* CuZn₂Al [#139]: DFT (PBEsol) bulk modulus 106 GPa
* YNiSiN [P4/nmm]: MACE-MPA-0 (machine-learned potential) bulk modulus 112 GPa